Simulation summary

HSE06 gives Ca2Sc3GaB4O14 [R3] (remark: doubtful: it includes the strain energy of another functional's geometry) a ΔHf of -2.98 eV atom⁻¹.
LDA gives S6SnTiV [P-31c] (remark: doubtful: it includes the strain energy of another functional's geometry) a ΔHf of -0.98 eV atom⁻¹.
r²SCAN predicts that PtTi3 [Pm-3n] has a ΔHf of -0.70 eV atom⁻¹.
PET-OMAD-S (machine-learned potential) gives BaSrPt2Si2 [P-6m2] a ΔHf of -0.90 eV atom⁻¹.
RPA@PBEsol predicts that B20 CrGe [P213] (remark: doubtful: it includes the strain energy of another functional's geometry) has a ΔHf of -0.05 eV atom⁻¹.
r2SCAN+rVV10 gives MoS6Sn2 [P-31m] a ΔHf of -0.57 eV atom⁻¹.
PBEsol predicts that Pt2IrNiSi4 [Pm] has a ΔHf of -0.73 eV atom⁻¹.
PBEsol gives Sc4ZrAg [P4/mmm] a ΔHf of -0.07 eV atom⁻¹.
PBEsol predicts that CoMgRuZr [F-43m] has a ΔHf of -0.21 eV atom⁻¹.
MACE-MPA-0 (machine-learned potential) gives MoNi5 [P-62m] a ΔHf of -0.05 eV atom⁻¹.
PET-MAD-S 1.6 (machine-learned potential) predicts that Ag5F8In [C2/m] (remark: doubtful: it relaxed to a cell whose proportions differ from the given one's by over 8%) has a ΔHf of -1.61 eV atom⁻¹.
r2SCAN+rVV10 predicts that BiGe2ScTe5 [P3m1] has a ΔHf of -0.47 eV atom⁻¹.